Computed values

formula; symmetry; theory; static relative permittivity
AlAsO₃ (aluminum arsenite); Pnma, #62; r2SCAN; 21.1
KNa₂BN₂; I4/mmm, #139; r2SCAN; 8.9